Computed values

surface reaction SiHBr_ads → SiBr_ads + H_ads on tetragonal MoSi2(110) terminated by both Mo and Si atoms / r2SCAN+rVV10//rev-vdW-DF2 (remark: the same calculation in rev-vdW-DF2 missed its lab check; only an estimate, as no saddle converged) / activation energy (Ea) relative to the adsorbed reactant state: 0.63 eV
amorphous In-Ga-Zn-O (In:Ga:Zn = 2:3:1), O atom (bonded to 2 In and 1 Ga; 3.15 Å from the defect) at an O vacancy (charge 0; the missing O was bonded to 2 In and 2 Ga; nearest metals Ga at 1.7 Å, In at 1.9 Å, Ga at 2.6 Å, In at 2.7 Å and Ga at 3.6 Å) / DFT-r2SCAN (remark: not checked against measurements; a learned potential made the glass; with the core hole its sign may differ) / initial-state O 1s core-level shift (CLS) from the mean O binding energy in the defect-free film: -0.45 eV / initial-state O 1s core-level binding energy shift relative to the same atom in the defect-free structure: 0.11 eV
sinoite (disilicon dinitride oxide), copper-on-silicon substitution (CuSi), net spin 2 μB at charge -1 and 1 μB at charge -2 / DD-r2SCAN / ΔQ (-1/-2): 1.21 amu^½ Å / maximum atomic displacement between charge states -1 and -2: 0.10 Å
Q³ α-cristobalite SiO2(101) surface (4.9 SiOH nm⁻²), band of the O-H stretch of hydrogen-bonded OH bonded to Si (the lower in wavenumber of 2 such; one mode per cell) at the reacting site after the step Si-O-H* + HfCl4 → Si-O-HfCl3* + HCl (earlier: SiCl4 binds at O-H and loses Cl as HCl, then H2O replaces the grafted group's Cl with OH, releasing HCl (three times)), 1.6 nm² cell / r2SCAN+rVV10 (remark: the product may have lower forms) / average interatomic distance in the bonds that stretch: 0.983 Å / bond-projected interatomic force constant in Cartesian coordinates: 39.3 eV/Å² / H···O hydrogen-bond length: 1.71 Å
(-111) surface of monoclinic HfO2, originally clean, then F-substituted (O replaced by 2 F, 10.7 per nm²), recoil ejection of HfF5 from the surface, kick along the outward normal to the group HfF5 as a whole with ligands that it shared with its neighbours, which has 2 Hf-F and 3 F-Hf bonds to the surface and whose Hf lies 1.89 Å below the highest atom, 1.31 nm² cell at 0 K, one trajectory after a recoil of 8.789 eV, the departing fragment being the kicked atoms with any ligands that hung on them, less any that have broken away / r2SCAN molecular dynamics (remark: may be off, as the trajectory didn't conserve energy well) / E⊥ of the departing fragment at 318 fs: 0.59 eV / E⊥ of the departing fragment at 383.99 fs: 0.79 eV / E⊥ of the departing fragment at 416.76 fs: 0.94 eV
corundum-type gallium sesquioxide, strontium-on-gallium substitution (SrGa) / DFT-HSE06 (remark: the host's gap may be too narrow; not checked against measurements) / ε(+1/-1) − Ev: 1.12 eV / Ec − ε(+1/-1): 3.51 eV
bare GaP(110), etch step SOCl2(g) → Cl (on 1 Ga) + SOCl (on 1 P) (SOCl2 breaking its S-Cl bond), 1.25 nm² cell / rev-vdW-DF2//r2SCAN+rVV10 (remark: not checked against measurements) / energy barrier from the adsorbed state: 0.01 eV / ETS − E_separated reactants: -0.71 eV / transition-state energy relative to the final state, ETS − EFS: 0.93 eV / overall barrier height, max(Ej − Ei) for state j after state i: 0.01 eV
the reaction CH3CH2OH* → CH3CH2O* + H* on Ir(111) precovered with 2.5 Me-amd per nm², 1.61 nm² cell, Me-amd: N,N'-dimethylacetamidinate / rev-vdW-DF2 (remark: this method missed its lab check on clean surfaces' barriers; any barrier to entering the layer is left out) / saddle-point energy with respect to the gaseous reactant: -0.13 eV
(0001)-oriented β-Si3N4 with a mixed surface termination of F (6.0 per nm²) and NH (6.0 per nm²), reaction Si* + F* + NH3(g) → Si(NH2)* + HF(g) at a top Si atom (originally bonded to 3 N and 1 F), 1.50 nm² cell / RPBE//r2SCAN+rVV10 (remark: not checked against measurements) / reaction energy for uptake of the ligand: 1.00 eV
reaction Mo((CH3)3CN)2Cl2* → Mo((CH3)3CN)Cl2* + (CH3)3CN* on Mo(110) precovered with 5.7 CH3 per nm², 1.75 nm² cell / rev-vdW-DF2 (remark: this method missed its lab check on clean surfaces' barriers; the barrier may be too high, as the path starts above the reactants' lowest state) / saddle-point energy with respect to the gaseous reactant: -1.62 eV / TS energy shift, covered minus clean surface, gas-referenced: 3.48 eV
amorphous In-Ga-Zn-O (In:Ga:Zn = 5:1:6), O atom (bonded to 1 In and 3 Zn; 3.20 Å from the defect) at an O vacancy (charge 0; the missing O was bonded to 1 In and 2 Zn; nearest metals In at 1.3 Å, Zn at 1.7 Å, Zn at 2.7 Å, Zn at 2.8 Å and Zn at 3.2 Å) / DFT-r2SCAN (remark: not checked against measurements; a learned potential made the glass; includes a lasting rearrangement of the glass; with the core hole its sign may differ) / initial-state O 1s core-level shift (CLS) from the mean O binding energy in the defect-free film: 0.00 eV / initial-state O 1s core-level binding energy shift relative to the same atom in the defect-free structure: -0.12 eV
bare anatase TiO2(101), Cl atom (bonded to Si, and to Ti of the surface; one of 2 alike) of intact adsorbed SiHCl3, coverage 0.86 per nm² / r2SCAN on r2SCAN+rVV10 geometries (remark: at best metastable, as a reacted form is lower) / Bader charge on Cl in the ground state: -0.73 e / net Bader charge of the core-ionized chlorine atom, core-hole charge included: 0.01 e / number of electrons gained by the adsorbate on core-hole formation from Bader analysis, which overestimates the charge transfer: 0.09
hexagonal La2O3(0001) hydroxylated to 10.0 OH groups/nm², surface O atom (bonded to 3 La, and to Zr of the adsorbate; 0.3 Å below the adsorbate-free surface's top heavy atom) beside the adsorbed product of the step O-Zr(NEtMe)3* + H2O → O-Zr(NEtMe)2(OH)* + HNEtMe (earlier: Zr(NEtMe)4 binds at O-H and loses NEtMe as HNEtMe), coverage 0.83 per nm² / r2SCAN on r2SCAN+rVV10 geometries (remark: one of several forms of this termination; the surface is metastable, as it has a lower form; the product may have lower forms; a little less sure, as it converged slowly) / net Bader charge of the core-ionized oxygen atom, core-hole charge included: -0.80 e
substrate-free graphene, recoil ejection of C from the surface, kick 25° from the outward normal at a random open azimuth to the C atom, which has 3 C-C bonds to the surface and is outermost, 3.91 nm² cell at 0 K / DFT-r2SCAN / mean C-C anchoring bond length, pre-kick: 1.42 Å / q(C) of the kicked atom (Bader partitioning, before recoil): -0.01 e / mean Bader charge ⟨q_C⟩ of its bonding partners before the recoil: 0.00 e
hafnon (hafnium(IV) silicate), silicon–nitrogen complex (SiHf–NO), charge -2, spin 1/2, about C1 symmetry, nucleus: N with 2 Si at 1.65 to 1.68 Å and 1 Hf at 2.15 Å, part of the defect, 1.68 Å from the atom with the most spin / r2SCAN on HSE06 geometries (remark: in a test radical the isotropic part was over 25% off the all-electron value) / isotropic hyperfine parameter A_iso of ¹⁴N: 24.3 MHz / dipolar hyperfine coupling T of ¹⁴N (A∥ = A_iso + 2T): 3.46 MHz
amorphous In-Ga-Zn-O (In:Ga:Zn = 10:1:1), O atom (bonded to 4 In; 3.00 Å from the defect) at an O vacancy holding one H (charge -1; as H on metal; the missing O was bonded to 3 In and 1 Ga; nearest metals In at 1.8 Å, Ga at 1.9 Å, In at 2.4 Å, In at 2.8 Å and In at 3.4 Å) / DFT-r2SCAN (remark: such values missed their lab check; a learned potential made the glass; it may ionize in a larger cell; metals trap two of the electrons, and in HSE06 such forms are almost never as stable as charge +1) / C_Q(¹⁷O): 2.15 MHz / η (EFG): 0.08